First-principles data

We ran r2SCAN+rVV10 on C10H13N3O (P-1) and found that its carbon 2p occupation number per atom is 2.7, its DOS-weighted average of E − E_VBM over occupied C 2p states is -5.52 eV, its hydrogen 1s occupation number per atom is 0.7, its DOS-weighted average of E − E_VBM over occupied H 1s states is -5.94 eV, its oxygen 2p occupation number per atom is 3.9 and its DOS-weighted average of E − E_VBM over occupied O 2p states is -6.08 eV.